Computed values

| compound | case | theory | remark | result |
|---|---|---|---|---|
| reaction Mo(C6H6)2(g) + 2/3 Si3H8(g) → MoSi2(s) + C6H6(g) + 3 C2H2(g) + 8/3 H2(g) | - | RPBE//rev-vdW-DF2 | this method missed its lab check, putting depositions too far uphill | electronic reaction energy 3.25 eV; reaction free energy with each gas at 1 bar (200 °C) -0.46 eV; reaction free energy with each gas at 1 bar (300 °C) -1.15 eV; reaction free energy with each gas at 1 bar (400 °C) -1.85 eV |
| one additional Ar atom incorporated in an amorphous TaN matrix | mean over cells, most stable site half filled in equilibrium with ideal Ar gas | r²SCAN | not checked against measurements; a most stable site has a host atom moved to another place, and a lower one may have been missed; a learned potential made the glass | log10 of the gas pressure in bar (25 °C) 66.1; log10 of the gas pressure in bar (100 °C) 54.2; log10 of the gas pressure in bar (400 °C) 33.0 |
| fluorinated ($\bar{1}$11) surface of monoclinic ZrO$_{2}$ with 18.0 F atoms per nm² | ligand transfer F* + SiHCl(CH3)2 → H* + SiFCl(CH3)2, which hands H to a top Zr atom (originally bonded to 5 F and 3 O), lateral cell area of 1.33 nm² | r²SCAN+rVV10 | the starting site has a lower form; the surface is metastable, as it has a lower form | zero-point correction to the activation barrier (from the adsorbed state) 0.01 eV; zero-point correction to the transition-state energy (relative to the separated reactants) 0.05 eV; zero-point correction to the adsorption energy before reaction 0.04 eV |
| the reaction SiH3Cl* → SiH3* + Cl* on Si-terminated C54-TiSi2(111) precovered with 4.4 CH3CH(CH3)O per nm² | 1.36 nm² cell | rev-vdW-DF2 | this method missed its lab check on clean surfaces' barriers; the layer has a lower arrangement that the search missed; the saddle has no imaginary mode on a rigid slab; the surface itself rearranges; counts from the reactant's rearranged layer; the top may be too high, as its layer is in a higher form than the reactant's; the search may have missed a lower arrangement of the layer; further bonds break past the saddle | energy of the transition state relative to the gas-phase reactant 0.61 eV; energy of the transition state less that on the clean surface, both relative to the gas 0.68 eV |
| α-Al$_{2}$O$_{3}$ | complex of gallium replacing aluminum and nitrogen replacing oxygen, charge +2, spin 1/2, about C1 symmetry, nucleus: O with 1 N at 1.44 Å and 3 Al at 1.87 to 2.15 Å, 1.44 Å from the atom with the most spin | HSE06 | - | principal ¹⁷O hyperfine value (smallest in size) 5.05 MHz; principal ¹⁷O hyperfine value (middle in size) 9.77 MHz; principal ¹⁷O hyperfine value (largest in size) -36.0 MHz; core-polarization part of the isotropic ¹⁷O hyperfine coupling 8.36 MHz |
| a-Sn-Zn-O (Sn:Zn = 1:1) containing an H_i defect | average over sites | HSE06 (relaxed in HSE06) | a learned potential made the glass; not checked against measurements; the RPA puts such levels lower in energy; some of its traps are shallow in r2SCAN, and may ionise in a larger cell | transition level below conduction band (+1/-1) -0.62 eV; transition level below conduction band (+1/-1, after any downhill hop at each charge) -0.62 eV |
| bare bixbyite Y2O3(111) | ligand transfer O* + CCl4 → O-CCl3* + Cl*, which hands Cl to a top Y atom (originally bonded to 5 O), 1.94 nm² cell | RPBE//r²SCAN+rVV10 | not checked against measurements | adsorption energy before reaction (negative if bound) 0.06 eV |
| reaction NiCp2(g) + SiH2I2(g) → NiSi(s) + 2 CpH(g) + I2(g) | - | ωB97M(2) with measured sublimation enthalpies and rev-vdW-DF2's formation energy of the solid | the same calculation in ωB97M-V missed its lab check | reaction enthalpy at 298 K 0.47 eV |
| MgO(100) slab, bare before O was replaced by 2 F at 8.5 per nm² | recoil ejection of MgF4 from the surface, kick along the outward normal to the group MgF4 as a whole with ligands that it shared with its neighbours, which has 1 Mg-O and 6 F-Mg bonds to the surface and whose Mg is outermost, 1.41 nm² cell at 0 K | r²SCAN molecular dynamics | not checked against measurements; the threshold for a recoil of one of its atoms alone could be quite different | threshold recoil energy (at which the Mg leaves as MgF2) 10.9 eV |
| reactant complex of the gas-phase ligand exchange Ru(CH2CHCH2)2(cod) + AlCl3 → Ru(CH2CHCH2)(cod)Cl + Al(CH2CHCH2)Cl2 | singlet; cod: 1,5-cyclooctadiene | ωB97X-D3(BJ) | - | Ru-C distance (bond that the reaction breaks) 2.14 Å; Ru-C Mayer bond order (bond that the reaction breaks) 1.64; Al-Cl distance (bond that the reaction breaks) 2.11 Å; Al-Cl Mayer bond order (bond that the reaction breaks) 1.13; Ru-Cl distance (bond that the reaction forms) 4.86 Å; Ru-Cl Mayer bond order (bond that the reaction forms) 0.00 |
| CH$_{3}$ adsorbed on the Mo(321) surface precovered with 1.2 × 10^14 C$_{6}$H$_{6}$/cm² | simulation cell of 1.67 nm² in the surface plane | r²SCAN+rVV10//rev-vdW-DF2 | the same calculation in rev-vdW-DF2 missed its lab check on clean surfaces | adsorption energy (negative if bound) -2.77 eV |
| V_O with 2 added H near the a-Al$_{2}$O$_{3}$/a-SiO$_{2}$ interface | a-Al$_{2}$O$_{3}$ side of interface 1, d = 5.2 Å | HISS | one site in one model; not checked against measurements | binding energy (positive if bound) relative to 2 free H atoms (charge 0 before and after) 6.02 eV; binding energy (positive if bound) relative to 2 free H atoms (Fermi level at the CBM of amorphous Al2O3) 4.73 eV |